[DFT (r2SCAN)] cubic Ta (Im-3m, No. 229), tensile loading in the [221] direction, uniaxial stress state: transverse strain (along [1-10], at 1% tensile strain) = -0.3 %, transverse strain (along [1-10], at 2.5% tensile strain) = -0.6 %, transverse strain (along [1-10], at 5% tensile strain) = -1.2 %, transverse strain (along [1-10], at 7.5% tensile strain) = -1.6 %, transverse strain (along [1-10], at 10% tensile strain) = -1.3 %, transverse strain (along [1-10], at 12.5% tensile strain) = -2.0 %
[ωB97M-V/SMD//B3LYP-D4 with 12 explicit outer waters plus a DLPNO-CCSD(T) correction found without them] the aqueous equilibrium [ZrF2(OH)2(H2O)2] + HF + H2O ⇌ [ZrF3(OH)(H2O)4] (remark: not checked against measurements, and ωB97M-V/SMD's mean absolute error on binding constants is 1.8 log units): log10 of the equilibrium constant at 25 °C = 5.8
[PBEsol on HSE06 geometries] zinc-blende InP (F-43m, No. 216), V_In–V_P pair, charge +1, spin 1/2, about Cs symmetry, nucleus: In with 4 P at 2.54 to 2.57 Å, 2.56 Å from the atom with the most spin (remark: the isotropic part lacks core polarization): isotropic ¹¹⁵In hyperfine coupling a = -71.3 MHz, axial ¹¹⁵In hyperfine coupling b (A∥ = a + 2b) = -1.82 MHz
[ωB97M-V/SMD//B3LYP-D4 with no outer waters] ligand exchange [VO(O2)(OH)(H2O)3] + H2O2 → [VO(HO2)(O2)(H2O)] + 3 H2O in water, ligand, in any protonation state: peroxide (remark: not checked against measurements, and ωB97M-V/SMD's mean absolute error on binding constants is 8.1 log units): log10 of the equilibrium constant at 25 °C = 8.1, standard Gibbs energy of reaction at 25 °C = -46.3 kJ/mol
[PBEsol on r2SCAN geometries] interstitial Cd in amorphous Al2O3, for q = 0, averaged over cells with only the lowest-energy site of each counted (remark: not checked against measurements; a learned potential made the glass): solution energy (against bulk Cd) = 1.90 eV, solution energy (against a free Cd atom) = 0.70 eV
[transition-state theory with Eckart tunneling on ωB97M-V//ωB97X-D3(BJ)] gas-phase formation of SiHCl2OCH(CH3)2 and HCl from SiHCl3 and CH3CH(CH3)OH by protonolysis (remark: this method missed its lab check on rates): log10 of the rate constant in cm³ molecule⁻¹ s⁻¹ (100 °C, high-pressure limit) = -21.1, log10 of the rate constant in cm³ molecule⁻¹ s⁻¹ (200 °C, high-pressure limit) = -19.9, log10 of the rate constant in cm³ molecule⁻¹ s⁻¹ (300 °C, high-pressure limit) = -19.1, log10 of the rate constant in cm³ molecule⁻¹ s⁻¹ (400 °C, high-pressure limit) = -18.6
[rev-vdW-DF2] SiH2I adsorbed on Si-terminated C54-TiSi2(111) (remark: this method missed its lab check): formation energy (against SiH4(g), HI(g) and H2(g)) = -1.49 eV
[r2SCAN + transition-state theory with a kT/h prefactor] C3≡Si• dangling bond near the SiO2/4H-SiC(11-20) interface, 0.8 Å into the 4H-SiC from interface 1, total charge 0, reaction: Si• + H2 → Si-H + H (remark: one path at one site in one model; the same calculation in HSE06 missed its lab check): log10 of the zero-point-corrected forward rate per second (at 125 °C) = 5.9, log10 of the zero-point-corrected forward rate per second (at 400 °C) = 9.0
[r2SCAN+rVV10] tetragonal Hf0.5Zr0.5O2 (P42/nmc) whose cation sites are 3.12% La and 3.12% Sc and whose O sites are 1.56% vacant for charge compensation, zero pressure, one Hf15Zr15LaScO63 SQS (remark: the tetragonal cell is distorted, and is tetragonal only on average): effective coordination number of Sc = 6.2, mean bond length of Sc = 2.152 Å, effective coordination number of O = 3.4, mean bond length of O = 2.145 Å
[RPBE//rev-vdW-DF2] bond scission of adsorbed SiF2CH3 that gives CH3* and SiF2* on the Si-terminated (110) surface of Mo3Si: activation barrier from the adsorbed reactant = 0.79 eV
[r2SCAN-D4/SMD//B3LYP-D4 with 12 explicit outer waters] reaction [Bi(H2O)8]³⁺ + C6H5N3 ⇌ [Bi(C6H5N3)(H2O)7]³⁺ + H2O in aqueous solution, ligand, in any protonation state: benzotriazole (remark: the same calculation in ωB97M-V/SMD missed its lab check; the method's mean absolute error on like measurements is 1.9 log units): log10 of the binding constant at 25 °C = -2.5
[r2SCAN+rVV10 on r2SCAN geometries] interstitial In in amorphous Al3O3N, charge q = +3, E_F − E_VBM = E_g/2, mean of the per-cell minimum-energy sites (remark: not checked against measurements; a learned potential made the glass): solution energy (against bulk In) = 1.98 eV, solution energy (against a free In atom) = -0.67 eV